PtCu (C2/m, no. 12), C2/m site ordering; PBEsol; average volume per atom 13.4 Å³ per atom